MnPd2Au (space group Fm-3m, no. 225) by r²SCAN -> formation energy -0.3 eV/atom
Rh2ZnB2 (space group I4/mmm, no. 139) by r²SCAN -> states at the Fermi level per eV per atom of its element (Rh 4d) 0.42, states at the Fermi level per eV per atom of its element (Zn 3d) 0.004, states at the Fermi level per eV per atom of its element (B 2p) 0.087